## Al2HfN2 (aluminum hafnium nitride) (space group R-3m, no. 166), on the lattice of Sc2HfN2
BEEF-vdW results
lowest optical phonon at the zone centre (negative if imaginary): 89.57 cm⁻¹

## AuCu intermetallic (space group Pmmn, no. 59)
PET-OMAD-S (machine-learned potential) results
remark: without LO-TO splitting
highest zone-center phonon frequency: 206 cm-1

## strontium metaphosphate (space group P-31m, no. 162)
r2SCAN+D4 results
theoretical band gap: 6.4 eV
experiment: SrP2O6 (amorphous): optical gap 6.8 eV (VUV transmission edge)

## AlAsGa2P2 (space group P3m1, no. 156), +1.2% biaxial strain in the (0001) plane
PBEsol+D3(BJ) results
volume: 21 Å³/atom

## Pt2Pd3 intermetallic (space group I4/mmm, no. 139), +1% biaxial strain in the (110) plane
LAK results
density of states within about 0.2 eV of the Fermi level: 1.810 states/eV per atom

## LaCuSnS3 (lanthanum copper tin sulfide) (space group Ama2, no. 40)
PBEsol results
volume: 23 Å³/atom

## cobalt phosphoselenide (space group P213, no. 198), on the lattice of RhPSe
LDA results
lowest optical phonon at the zone centre (negative if imaginary): 142.7 cm⁻¹

## Cd4MgSe5TeZn (space group Cm, no. 8), -1% biaxial strain in the (001) plane
HSE06 results
theoretical band gap: 1.6 eV

## lithium indium ditelluride (space group P-3m1, no. 164), at 2 GPa
MACE-MPA-0 (machine-learned potential) results
volume: 26 Å³/atom

## Tl2SrPbBr6 (space group R3)
LDA results
formation energy: -1.4 eV/atom

## W4V2CN5 (space group P3m1)
PET-OMAD-S (machine-learned potential) results
elastic constant C44: 188.5 GPa
Poisson's ratio (Hill average): 0.278
longitudinal speed of sound in a polycrystal: 6.615 km/s
transverse speed of sound in a polycrystal: 3.669 km/s
elastic Debye temperature: 574.1 K

## TiTa2Al2 (space group P4/mbm)
PBEsol results
lowest optical phonon at the zone centre (negative if imaginary): 91.41 cm⁻¹